Calculated properties

Calculations on FeH3 (Pm-3m) with r2SCAN yield an absorption of a small sphere in water (400 to 700 nm) of 18 μm²/μm³ and an absorption of a small sphere in water (700 to 1350 nm) of 7.2 μm²/μm³. Calculations on V2WCr3 (Cmmm) with r2SCAN yield an absorption of a small sphere in water (400 to 700 nm) of 7.2 μm²/μm³ and an absorption of a small sphere in water (700 to 1350 nm) of 5.1 μm²/μm³. Calculations on Au4BiSb3 (Pm-3m) with r2SCAN yield an absorption of a small sphere in water (400 to 700 nm) of 7.2 μm²/μm³ and an absorption of a small sphere in water (700 to 1350 nm) of 1.8 μm²/μm³. Calculations on Ti2AuAl3 (R-3m) with r2SCAN yield an absorption of a small sphere in water (400 to 700 nm) of 17 μm²/μm³ and an absorption of a small sphere in water (700 to 1350 nm) of 5.7 μm²/μm³. Calculations on Y6SnTe5 (C2/m, monoclinic) with r²SCAN+rVV10 yield an absorption of a small sphere in water (400 to 700 nm) of 17 μm²/μm³ and an absorption of a small sphere in water (700 to 1350 nm) of 20 μm²/μm³. Calculations on LaIrGe2 (Immm, orthorhombic) with r2SCAN yield an absorption of a small sphere in water (400 to 700 nm) of 12 μm²/μm³ and an absorption of a small sphere in water (700 to 1350 nm) of 6.7 μm²/μm³. With r2SCAN, we obtain for Ba4Pd2Ag5 (P2/m, monoclinic) an absorption of a small sphere in water (400 to 700 nm) of 26 μm²/μm³ and an absorption of a small sphere in water (700 to 1350 nm) of 8.8 μm²/μm³. With r2SCAN, we obtain for La4Pt3Ga16 (P4/mmm, tetragonal) an absorption of a small sphere in water (400 to 700 nm) of 12 μm²/μm³ and an absorption of a small sphere in water (700 to 1350 nm) of 3.6 μm²/μm³.